Simulation summary

According to r²SCAN, Rh₂YSi₂ (No. 139) has a cell volume per atom of 16.2 A^3/atom.